Calculated properties

Q: What does MACE-MPA-0 (machine-learned potential) give for Cu2STe (space group I-42d)?
A: The formation energy per atom is -0.13 eV per atom.

Q: What does DFT-LDA give for Sc4Ag2CuAl (space group R-3m)?
A: The formation energy per atom is -0.34 eV per atom.

Q: What does PET-MAD-S 1.6 (machine-learned potential) give for In2Ga2Al3Sb7 (space group R3m)?
A: The formation energy per atom is -0.23 eV per atom.

Q: What does PET-OMat-S (machine-learned potential) give for CoPdZrSi2 (space group C2)?
A: The formation energy per atom is -0.77 eV per atom.

Q: What does HSE give for Ba2TlSbO6 (space group R-3)?
A: The formation energy per atom is -1.91 eV per atom.

Q: What does r²SCAN give for UCoP2 (space group P4/nmm) (remark: doubtful)?
A: The formation energy per atom is -0.89 eV per atom.

Task: estimate the PET-OMAD-S (machine-learned potential) result for Y3Rh2LiIn3 (space group P-62m).
Answer: formation energy per atom -0.67 eV per atom

Q: What does PET-OMat-S (machine-learned potential) give for VCu2 (space group Immm)?
A: The formation energy per atom is 0.12 eV per atom.

Q: What does GGA-PBEsol give for Zn4CdS4Te (space group I4/m)?
A: The formation energy per atom is -0.41 eV per atom.

Q: What does r²SCAN+SOC give for TiNbRh6Pb4 (space group Cmmm) (remark: doubtful: it includes the strain energy of another functional's geometry)?
A: The formation energy per atom is -0.16 eV per atom.

Task: estimate the r²SCAN result for CrFe5Tl2 (space group I4/mmm) (remark: doubtful).
Answer: formation energy per atom 0.42 eV per atom

Task: estimate the r²SCAN+D3(BJ) result for Bi5SbS4Te5 (space group P3m1).
Answer: formation energy per atom -0.30 eV per atom

Task: estimate the MS1 result for LiBaAgHfS4 (space group P-42c).
Answer: formation energy per atom -1.46 eV per atom

Task: estimate the DFT-LDA result for A15 Ti3Pt (remark: doubtful: it includes the strain energy of another functional's geometry).
Answer: formation energy per atom -0.66 eV per atom

Q: What does GGA-PBEsol give for Zr4Ti4CuAg3 (space group I4mm)?
A: The formation energy per atom is -0.07 eV per atom.

Q: What does SCAN+rVV10 give for Sc4Ir3RhPt4Zn4 (space group P-43m)?
A: The formation energy per atom is -0.89 eV per atom.